The etch step CF4(g) → CF3 (on 1 Al and 1 O) + F (on 1 Al) (CF4 breaking its C-F bond) on clean amorphous Al2O3 surface (1.11 nm² cell) was studied in r²SCAN+rVV10 (remark: one patch of a glass that a learned potential made), where its position of the slab's highest filled level prior to reaction, with the vacuum level set to zero equals -7.20 eV, its energy of the lowest unoccupied state of the initial slab, referenced to vacuum equals -2.90 eV and its dipole change Δμ per cell along the outward surface normal (TS minus starting surface) equals 0.48 e Å.

Within r²SCAN+rVV10, the reaction N-H* + SiMe4 → N-SiMe3* + CH4 (first ligand exchange) on β-Si3N4(0001) with respective NH2 and NH surface densities of 6.0 and 6.0 nm⁻² (1.50 nm² cell) is found to have an ε_HOMO of the starting slab relative to the vacuum level of -4.24 eV, an E_LUMO of the slab vs. vacuum (before the step) of -0.54 eV and an outward dipole change Δμ per cell (TS − initial surface) of -0.51 e Å.

Within r²SCAN+rVV10, the etch step (*O)2Si(OH)2 + H2O(g) → (*O)Si(OH)3 + *OH (H2O breaking the Si-O back bond, with a neighbouring group of the surface as the proton's relay; once the site has reacted with 1 H2O) on α-cristobalite SiO2(101) with 4.9 × 10¹⁴ NH2 cm⁻² (1.63 nm² cell) (remark: the surface is metastable, as it has a lower form) is found to have a position of the slab's highest filled level prior to reaction, with the vacuum level set to zero of -6.30 eV, an energy of the lowest unoccupied state of the initial slab, referenced to vacuum of -0.76 eV and a change Δp in the outward component of the cell's electric dipole moment from the starting surface to the final state with products adsorbed of -0.13 e Å.

Within r²SCAN+rVV10, the etch step (*Ge)(*GeH)2Ge(OCH3) + H2O(g) → (*Ge)(*GeH)Ge(OCH3)(OH) + *GeH2 (H2O breaking the Ge-Ge chain bond) on H-Ge(110) surface with each top Ge atom singly terminated (1.36 nm² cell) (remark: its k-points omit Γ, so the gap may be too wide) is found to have a position of the slab's highest filled level prior to reaction, with the vacuum level set to zero of -4.85 eV and an energy of the lowest unoccupied state of the initial slab, referenced to vacuum of -2.71 eV.

Within r²SCAN+rVV10, the etch step *Cu + *OH + HBr(g) → *Cu-Br + H2O(g) (HBr turning OH into H2O; once the site has reacted with 1 HBr) on bare Cu2O(111) (1.24 nm² cell) (remark: the surface is metastable, as it has a lower form) is found to have a position of the slab's highest filled level prior to reaction, with the vacuum level set to zero of -5.23 eV, an energy of the lowest unoccupied state of the initial slab, referenced to vacuum of -4.40 eV, a highest occupied energy level of the slab relative to vacuum after the reaction step and removal of any gaseous product of -5.32 eV and a lowest unoccupied energy level of the slab relative to vacuum after the reaction step and removal of any gaseous product of -5.02 eV.

Within r²SCAN+rVV10, the etch step (*Ge)2SiCl2 + Cl2(g) → (*Ge)SiCl3 + *GeCl (Cl2 breaking the Si-Ge back bond; once the site has reacted with 1 Cl2) on Si0.5Ge0.5(100)-2×1 with one Cl saturating the dangling bond of each dimer atom (at the Si that starts bonded to Cl at 2.03, Cl at 2.09, Ge at 2.37 and Ge at 2.43 Å, whose 2.43 Å bond breaks, 1.22 nm² cell) (remark: includes the strain of a crowded layer; its k-points omit Γ, so the gap may be too wide; one random arrangement of the alloy) is found to have a position of the slab's highest filled level prior to reaction, with the vacuum level set to zero of -6.29 eV and an energy of the lowest unoccupied state of the initial slab, referenced to vacuum of -4.82 eV.

The etch step (*Si)(*SiH)2SiH + Cl2(g) → (*Si)(*SiH)SiHCl + *SiHCl (Cl2 breaking the Si-Si chain bond) on H-Si(110) surface with each top Si atom singly terminated (1.25 nm² cell) was studied in r²SCAN+rVV10 (remark: its k-points omit Γ, so the gap may be too wide), where its position of the slab's highest filled level prior to reaction, with the vacuum level set to zero equals -5.31 eV, its energy of the lowest unoccupied state of the initial slab, referenced to vacuum equals -3.23 eV, its highest occupied energy level of the slab relative to vacuum after the reaction step and removal of any gaseous product equals -5.54 eV and its lowest unoccupied energy level of the slab relative to vacuum after the reaction step and removal of any gaseous product equals -3.50 eV.

The etch step (*C)2(*CH)CH + HCl(g) → (*C)2(*CH)CCl + H2(g) (HCl replacing H) on diamond(100)-(2×1) with 1 H per dimer carbon (2 per dimer) (1.01 nm² cell) was studied in r²SCAN+rVV10 (remark: its k-points omit Γ, so the gap may be too wide), where its position of the slab's highest filled level prior to reaction, with the vacuum level set to zero equals -4.66 eV, its energy of the lowest unoccupied state of the initial slab, referenced to vacuum equals -0.30 eV and its highest occupied energy level of the slab relative to vacuum after the reaction step and removal of any gaseous product equals -5.06 eV.

The reaction N-GaMe2* + N → N-GaMe(CH2)* + NH (hydrogen abstraction by a radical; following N-H* + GaMe3 → N-GaMe2* + CH4; the grafted Ga is bonded to one N and one NH2 of the surface) on NH2/H-terminated GaN(10-10) (one NH2 per surface Ga, one H per surface N) (0.99 nm² cell) was studied in r²SCAN+rVV10, where its highest occupied level of the slab relative to the vacuum level after the reaction and removal of any gaseous product equals -5.17 eV, its slab LUMO energy relative to vacuum after the reaction step (any gaseous product removed) equals -2.67 eV and its post-step minus pre-step surface dipole moment per cell (outward positive, any released gas excluded) equals 0.00 e Å.

Within r²SCAN+rVV10, the reaction O-H* + TiI4 → O-TiI3* + HI (first ligand exchange) on monoclinic HfO2(-111) hydroxylated to 2.3 terminal OH/nm² and 2.3 bridging OH/nm² (1.31 nm² cell) is found to have an ε_HOMO of the starting slab relative to the vacuum level of -7.02 eV, an E_LUMO of the slab vs. vacuum (before the step) of -2.18 eV, a highest occupied level of the slab relative to the vacuum level after the reaction and removal of any gaseous product of -6.33 eV and a slab LUMO energy relative to vacuum after the reaction step (any gaseous product removed) of -4.81 eV.